{"compound": "layer of adsorbed C5H7O2 on an Ir(100) slab", "system": "1.19 nm² cell, acac: acetylacetonate", "method": "r2SCAN+rVV10//rev-vdW-DF2", "remark": "not checked against measurements", "E_f/adsorbate (mean) at 0.8 per nm², gas references CH₄, H₂O and H₂ [eV]": 3.88, "E_f/adsorbate (mean) at 1.7 per nm², gas references CH₄, H₂O and H₂ [eV]": 3.74, "E_f/adsorbate (mean) at 2.5 per nm², gas references CH₄, H₂O and H₂ [eV]": 4.25, "E_f/adsorbate (mean) at 3.4 per nm², gas references CH₄, H₂O and H₂ [eV]": 4.59, "E_f/adsorbate (mean) at 5.0 per nm², gas references CH₄, H₂O and H₂ [eV]": 5.57}
{"compound": "HfN", "space_group": "Fm3̄m", "system": "Pd_Hf defect", "method": "optB86b-vdW on r2SCAN geometries", "remark": "not checked against measurements", "Pd impurity formation energy, referenced to bulk Pd and bulk Hf [eV]": 3.93}
{"compound": "amorphous indium gallium zinc oxide with an atomic ratio of In:Ga:Zn = 1:4:1", "system": "Ga atom (bonded to 5 O at 1.84 to 2.11 Å), pristine structure from quench run 6", "method": "LAK on r2SCAN geometries", "remark": "such values missed their lab check; a learned potential made the glass", "gallium-71 quadrupolar coupling C_Q [MHz]": 20.2}
{"compound": "polar orthorhombic (Pca21) HfO₂ with Mg on 6.25% of the cation sites and W on 6.25% of the cation sites", "system": "no applied stress, Hf₂₈Mg₂W₂O₆₄ quasirandom supercell (one configuration), homogeneous reversal via polar-spacer layer interchange", "method": "DFT (LDA)", "remark": "not checked against measurements", "polarisation switching barrier [meV per formula unit]": 107.0, "end-point energy difference of the switching path (final minus initial) at fixed dopant arrangement [meV per formula unit]": 3.8, "half of the polarisation reversal 2P_s along the c-axis [μC/cm2]": 56.5}
{"compound": "near-interface oxygen vacancy at Al₂O₃/4H-SiC(0001)", "system": "0.5 Å into the amorphous Al2O3 from interface 2, the C face, (000-1), of 4H-SiC against Al2O3, total charge +1, reaction: H in the O vacancy → the vacancy + H on a nearby anion", "method": "HISS", "remark": "one path at one site in one model; the products have a lower arrangement; not checked against measurements", "reverse reaction barrier [eV]": 0.66}
{"compound": "clean Co(0001) surface", "system": "B atom (in BCl2; bonded to 2 Cl, and to 3 Co of the surface) of the adsorbed product of the step BCl3 → BCl2* + Cl*, adsorbed at an areal density of 1.19/nm²", "method": "r2SCAN on r2SCAN+rVV10 geometries", "remark": "the product may have lower forms", "ground-state partial charge on B from Bader analysis [e]": 0.94, "Bader charge on B in the core-hole state, including the charge of the hole [e]": -0.18, "core-hole-induced increase in the adsorbate's Bader electron count (overestimates CT)": 1.30}
{"compound": "amorphous In-Ga-Zn oxide (In:Ga:Zn = 2:3:1)", "system": "O atom (bonded to 2 In and 1 Ga; 2.94 Å from the defect) at interstitial H (charge -1; as a hydroxyl; nearest metals Ga at 2.3 Å, Ga at 2.4 Å, In at 2.7 Å, In at 2.8 Å and In at 3.0 Å)", "method": "HSE06 on r2SCAN geometries", "remark": "such values missed their lab check; a learned potential made the glass; metals trap two of the electrons, and in HSE06 such forms are almost never as stable as charge +1; includes a lasting rearrangement of the glass", "nuclear quadrupole coupling constant C_Q of ¹⁷O [MHz]": -3.28}
{"compound": "bixbyite In2O3", "space_group": "Ia-3", "system": "Mn on In's site, C2-symmetric In site, charge +2, 2 unpaired electrons, no free-carrier scattering", "method": "r2SCAN + T-matrix and Boltzmann transport", "remark": "this method missed its lab check on dopants that give free carriers; the defect's scattering is probably a little low; leaves out scattering by the defect's spin or reorientation; sensitive to a small gap between the defect's levels", "concentration of defects at which the phonon thermal conductivity at 300 K falls by 10% [cm^-3]": 7.4e+19}